Calculated properties

Compound; Space group; System; Method; Remark; Result
monoclinic hafnium oxide; -; C_O, O site type: 4 × Hf at mean 2.20 Å, spin polarization 1 μB at q = -1 and 0 μB at q = -2; HISS; "one charge is never the lowest (negative U); such values missed their lab check"; "vertical emission energy if radiative (electron capture at charge -1) 1.85 eV; vertical photoionization energy (electron release from charge -2) 3.93 eV"
silicon; -; Au_Si-F_i pair, μ_tot(q = +1) = 1 μB, μ_tot(q = 0) = 2 μB; r2SCAN meta-GGA; "it has rearranged away from the named sites; the spin is unsure; such energies were too low in their lab check"; "vertical emission energy if radiative (electron capture at charge +1) 0.50 eV; vertical photoionization energy (electron release from charge 0) 0.63 eV; vertical emission energy if radiative (hole capture at charge 0) 0.14 eV; vertical photoionization energy (hole release from charge +1) 0.28 eV"
low quartz (silica); -; As_Si-H_i pair, total spin moment of 1 μB in the +1 charge state and 0 μB in the 0 charge state, with a metastable structure in the +1 charge state; HSE06 hybrid DFT; "it has rearranged away from the named sites; one charge is never the lowest (negative U); such energies were too low in their lab check"; "vertical emission energy if radiative (electron capture at charge +1) 4.81 eV; vertical photoionization energy (electron release from charge 0) 7.68 eV; vertical emission energy if radiative (hole capture at charge 0) 0.15 eV; vertical photoionization energy (hole release from charge +1) 3.02 eV"
monoclinic ZrO2; P21/c; Re on Zr's site, net spin 1 μB at charge -2 and 0 μB at charge -3; r2SCAN meta-GGA; "one charge is never the lowest (negative U); the spin is unsure; a lower electronic state was found; the host also self-traps holes; such energies were too low in their lab check"; vertical emission energy if radiative (hole capture at charge -3) 3.09 eV
4H-SiC; P63mc; Pt on Si's site, on the hexagonal site of Si, net spin 3 μB at charge -1 and 2 μB at charge -2; HISS; such values missed their lab check; "vertical emission energy if radiative (electron capture at charge -1) 0.40 eV; vertical photoionization energy (electron release from charge -2) 0.97 eV; vertical emission energy if radiative (hole capture at charge -2) 2.72 eV; vertical photoionization energy (hole release from charge -1) 3.28 eV"
gallium nitride; -; Hg_Ga, μ_tot(q = 0) = 1 μB, μ_tot(q = -1) = 0 μB; DD-r2SCAN; such values missed their lab check; "vertical emission energy if radiative (electron capture at charge 0) 2.23 eV; vertical photoionization energy (electron release from charge -1) 3.13 eV; vertical emission energy if radiative (hole capture at charge -1) 0.56 eV; vertical photoionization energy (hole release from charge 0) 1.46 eV"
beta-silicon nitride; -; Se_N, N sublattice position coordinated by 3 Si atoms, mean separation 1.74 Å, total spin magnetization 0 μB (charge state -1), 1 μB (charge state -2), metastable state of the -1 defect; HISS; "it has rearranged away from the named sites; one charge is never the lowest (negative U); such values missed their lab check"; "vertical emission energy if radiative (electron capture at charge -1) 0.42 eV; vertical photoionization energy (electron release from charge -2) 2.86 eV; vertical emission energy if radiative (hole capture at charge -2) 3.77 eV; vertical photoionization energy (hole release from charge -1) 6.21 eV"